At the r²SCAN level, a random alloy of Sc1.5Ti1.5InN (space group No. 221) shows an energy of formation of -1.1 eV per atom. At the r2SCAN+U level, a random alloy of LaTixSc1−xO3 (x = 0.25) (space group No. 62) shows an energy of formation of -3.8 eV per atom. At the r²SCAN level, a random alloy of ScSe0.733As0.267 (space group Fm-3m) shows an energy of formation of -1.8 eV per atom. At the r²SCAN level, Hf5Al3N (hafnium aluminum nitride) (space group No. 193) shows an energy of formation of -0.7 eV per atom. According to r2SCAN+rVV10, NiS2 (nickel sulfide) (space group No. 166) has an energy of formation of -0.3 eV per atom. In the lab, NiS2 (Pa-3) shows a formation enthalpy of -0.454 eV/atom (298 K). According to r2SCAN+U, a random alloy of SrVxGe1−xO3 (x = 0.5) (space group No. 221) has an energy of formation of -2.7 eV per atom. According to r2SCAN+U, Bi12MnO20 (bismuth manganese oxide) (space group No. 5) has an energy of formation of -1.4 eV per atom. According to r2SCAN+U, MgZn2V3O8 (magnesium zinc vanadium oxide) (space group No. 12) has an energy of formation of -2.4 eV per atom. According to r²SCAN, zircon-type TbCrO4 has an energy of formation of -2.9 eV per atom. According to r2SCAN+rVV10, TlMgAsO4·6H2O (space group No. 31) has an energy of formation of -1.3 eV per atom. According to r²SCAN, a random alloy of Ba2LaNb0.75Bi0.25O6 (space group No. 12) has an energy of formation of -3.1 eV per atom. According to r²SCAN, U2N2Se (space group P-3m1) has an energy of formation of -1.8 eV per atom. According to r2SCAN+rVV10, Bi2Se2S (space group No. 166) has an energy of formation of -0.4 eV per atom. According to r²SCAN, a random alloy of Si0.967W0.033C (space group F-43m) has an energy of formation of -0.2 eV per atom. According to r²SCAN, a random alloy of Sc0.875Mo0.125N (space group Fm-3m) has an energy of formation of -2.0 eV per atom. At the r²SCAN level, Ag2MgGeS4 (space group No. 31) shows an energy of formation of -0.6 eV per atom.